First-principles data

When the reaction Ge-S + HCl → Ge-Cl + H-S of one molecule with one Ge-S bond in glassy GeS₂ (attack on Ge bonded to 4 S, cleaving one typical 2.21 Å bond to S that bridges 2 Ge at 98°) is calculated with transition-state theory on r2SCAN+rVV10 (remark: not checked against measurements; a learned potential made the glass; leaves out any barrier to the bond's final parting; no tunnelling or back reaction), the log10 of the attempt frequency in s⁻¹ at 25 °C, including the zero-point energy factor is 13.4, the log10(k/s⁻¹) at 400 °C, with the molecule already next to the bond is 6.3, the log10 per-bond rate (s⁻¹, equilibrated with 1 bar of gas, 400 °C) is -2.8, the log10 of the attempt frequency in s⁻¹ at 400 °C, including the zero-point energy factor is 13.1, the log10(k/s⁻¹) at 900 °C, with the molecule already next to the bond is 9.1 and the log10 per-bond rate (s⁻¹, equilibrated with 1 bar of gas, 900 °C) is 1.0. When the reaction Si-C + H2S → Si-SH + H-C of one molecule with one Si-C bond in H-free a-SiO_xC_y with 9 at.% C (cell composition Si₄₂C₁₀O₆₄) (cleavage of one 2.05 Å bond chosen for a low-lying transition state, between an attacked Si bonded to 2 O and 2 C and a leaving C bonded to 4 Si at 100°, 101° and 113° to the cleaved bond) is calculated with transition-state theory on r2SCAN+rVV10 (remark: not checked against measurements; the glass is a bond-switching model; no tunnelling or back reaction), the log10 of the attempt frequency in s⁻¹ at 25 °C, including the zero-point energy factor is 10.6, the log10(k/s⁻¹) at 400 °C, with the molecule already next to the bond is -4.5, the log10 per-bond rate (s⁻¹, equilibrated with 1 bar of gas, 400 °C) is -7.6, the log10 of the attempt frequency in s⁻¹ at 400 °C, including the zero-point energy factor is 10.3, the log10(k/s⁻¹) at 900 °C, with the molecule already next to the bond is 1.7 and the log10 per-bond rate (s⁻¹, equilibrated with 1 bar of gas, 900 °C) is -2.4. When the reaction Si-O + H2 → Si-H + H-O of one molecule with one Si-O bond in normal-density amorphous SiO₂ generated by bond switching (at one Si–O–Si linkage of 143°, 1.64 Å breaking bond selected for a low-energy final state, target Si bonded to 4 O, leaving O to 2 Si) is calculated with transition-state theory on r2SCAN+rVV10 (remark: not checked against measurements; the glass is a bond-switching model; no tunnelling or back reaction), the log10 of the attempt frequency in s⁻¹ at 25 °C, including the zero-point energy factor is 8.9, the log10(k/s⁻¹) at 400 °C, with the molecule already next to the bond is -7.5, the log10 per-bond rate (s⁻¹, equilibrated with 1 bar of gas, 400 °C) is -9.5, the log10 of the attempt frequency in s⁻¹ at 400 °C, including the zero-point energy factor is 8.9, the log10(k/s⁻¹) at 900 °C, with the molecule already next to the bond is -0.7 and the log10 per-bond rate (s⁻¹, equilibrated with 1 bar of gas, 900 °C) is -2.6.